We ran DFT (r2SCAN) on an As-for-O substitution (As_{O}) in cubic dysprosium oxide (space group No. 206) and found that its shortest As–O bond length, q = +5 is 1.78 angstrom, its magnitude of the As displacement from its lattice site for defect charge +5 is 2.23 angstrom, its shortest As–O bond length, q = +3 is 1.86 angstrom, its magnitude of the As displacement from its lattice site for defect charge +3 is 2.18 angstrom, its shortest As–O bond length, q = +1 is 1.92 angstrom and its magnitude of the As displacement from its lattice site for defect charge +1 is 1.36 angstrom.

When a free-standing (011) slab of monoclinic (P21/c) ZrO2 with 12 cation layers (adsorbate-free) is calculated with r2SCAN+rVV10 (remark: not checked against measurements; the k-mesh can miss a band edge), the energy from the valence band maximum to the vacuum level (average of both surfaces) is 6.30 eV, the χ (mean of both faces) is 2.12 eV and the calculated band gap (counting any surface states) is 4.18 eV.